Calculated properties

r2SCAN ΔSCF on r2SCAN+rVV10 geometries predicts that an O atom (bonded to C and Si, and to Ti of the surface; O-C 1.42 Å, O-Si 1.71 Å, O-surface Ti 2.27 Å) of intact adsorbed Si(nPr)(OMe)3 on bare TiN (100) substrate (adsorbate coverage of 0.56 per nm²) (remark: its lab check passed, but had no case like this; the hole is probably overscreened in this small cell) has an O 1s binding energy (referenced to the Fermi level, calibrated to one measured line) of 533.58 eV.

r2SCAN with a full core hole gives an O atom (neighbours Zn at 1.88 Å (which has 4 O), Zn at 1.99 Å (5 O), Zn at 2.03 Å (5 O), Zn at 2.13 Å (5 O)) in amorphous In-Zn oxide (In:Zn = 1:5) (defect-free, quenched sample 4, 1 eV broadening, energy scale calibrated to ZnO's measured peak) (remark: not checked against measurements; a learned potential made the glass) an O K-edge XAS peak cross-section (1st of 3 peaks) of 0.91 Mb, a X-ray absorption cross-section σ at the 2nd of 3 O K-edge peaks of 0.69 Mb and a σ_peak (O K-edge XAS, peak 3 of 3) of 0.69 Mb.